At the rev-vdW-DF2//r2SCAN+rVV10 level, the reaction O-H* + MoCl5 → O-MoCl4* + HCl at a full inhibitor layer of bis(dimethylamino)dimethylsilane (bound by SiMe2(NMe2)2 + H* → SiC4H12N* + C2H7N; 1.7 per nm²), less one molecule per cell, on amorphous HfO2 with 6.7 OH per nm² (1.19 nm² cell) (remark: not checked against measurements; an unconfirmed saddle; one patch of a glass that a learned potential made) shows a TS energy relative to separated reactants of -1.18 eV and a transition-state energy difference between the inhibited and uninhibited surfaces (inhibited − uninhibited, each at its best site) of 0.46 eV.
At the rev-vdW-DF2//r2SCAN+rVV10 level, the reaction O-H* + Mn(iPr-amd)2 → O-Mn(iPr-amd)* + HiPr-amd (Mn(iPr-amd)2 = bis(N,N'-diisopropylacetamidinato)manganese) at a full inhibitor layer of (dimethylamino)trimethylsilane (bound by SiMe3(NMe2) + H* → SiC3H9* + C2H7N; 2.8 per nm²) on OH-terminated amorphous SiO2 (4.1 OH nm⁻²) (supercell area of 1.45 nm²) (remark: not checked against measurements; a higher saddle may lie on the way; one patch of a glass that a learned potential made; the slab has a lower form) shows a TS energy relative to separated reactants of 2.58 eV and an activation energy from the adsorbed state of 3.34 eV.
According to r2SCAN+rVV10, the reaction [C5H14NSi]* + Hf(OiPr)4 → OiPr* + [C5H14NSi]Hf(OiPr)3* (Hf(OiPr)4 = tetraisopropoxohafnium) at a full inhibitor layer of (dimethylamino)trimethylsilane (bound by SiMe3(NMe2) → SiC5H14N* + ½ H2; 1.9 per nm²) on clean Ru(0001) (supercell area of 1.57 nm²) (remark: not checked against measurements; an unconfirmed saddle) has an activation energy from the adsorbed state of 2.14 eV.
According to transition-state theory on r2SCAN+rVV10, the reaction [C5H7O2]* + Ru(chd)(CO)3 → [C5H7O2]Ru(chd)(CO)2* + CO (Ru(chd)(CO)3 = tricarbonyl(1,3-cyclohexadiene)ruthenium) at a full inhibitor layer of acetylacetone (enol) (bound by Hacac → C5H7O2* + ½ H2; 2.7 per nm²), less one molecule per cell, on bare Cu(111) (1.48 nm² cell, gas at 10 Pa) (remark: not checked against measurements; from a constrained structure, not a true saddle; with estimated vibrations) has a log10 of the prefactor of the reaction from the adsorbed state in s⁻¹ at 250 °C of 13.1 and a log10 of the forward rate constant from the adsorbed state (s⁻¹) at 250 °C of 1.7.
According to transition-state theory on r2SCAN+rVV10, the reaction [C4H9S]* + HfCpCl3 → Cl* + [C4H9S]Hf(C5H5)Cl2 (HfCpCl3 = trichloro(cyclopentadienyl)hafnium) at a full inhibitor layer of butanethiol (bound by BuSH → C4H9S* + ½ H2; 6.1 per nm²), less one molecule per cell, on clean W(110) (1.48 nm² supercell, gas pressure 10 Pa) (remark: not checked against measurements; from a constrained structure, not a true saddle; the reference layer relaxed to a lower form; the separated products may be too high; with estimated vibrations) has a log10(net TOF / s⁻¹) at 150 °C, without competing reactions of -16.1, a log10(net TOF / s⁻¹) at 250 °C, without competing reactions of -13.4 and a log10(net TOF / s⁻¹) at 350 °C, without competing reactions of -11.5.
According to transition-state theory on rev-vdW-DF2//r2SCAN+rVV10, the reaction [C5H9O2]* + Mo(CO)6 → [C5H9O2]Mo(CO)5* + CO at a full inhibitor layer of pivalic acid (bound by tBuCOOH → C5H9O2* + ½ H2; 3.9 per nm²) on clean TiN (100) facet (1.78 nm² supercell, gas pressure 10 Pa) (remark: not checked against measurements; from a constrained structure, not a true saddle; the reference layer relaxed to a lower form; with estimated vibrations) has a log10 of the reactive sticking probability at 250 °C of -58.9.
At the transition-state theory on optB88-vdW//r2SCAN+rVV10 level, the reaction [C8H17O3P]H* + Hf(NMe2)4 → [C8H17O3P]Hf(NMe2)3* + HNMe2 (Hf(NMe2)4 = tetrakis(dimethylamido)hafnium) at a full inhibitor layer of octylphosphonic acid (bound by OctPO3H2 + NH2* → PC8H18O3* + NH3; 4.3 per nm²) on amorphous Si3N4 with surface densities of 4.3 NH2 and 4.3 NH per nm² (1.16 nm² supercell, gas pressure 10 Pa) (remark: not checked against measurements; from a constrained structure, not a true saddle; its edge-sharing tetrahedra may be unusually reactive; one patch of a glass that a learned potential made; the final products' energy is unknown; the slab has a lower form; with estimated vibrations) shows a log10(net TOF / s⁻¹) at 150 °C, without competing reactions of -49.1, a log10(net TOF / s⁻¹) at 250 °C, without competing reactions of -41.0 and a log10(net TOF / s⁻¹) at 350 °C, without competing reactions of -35.5.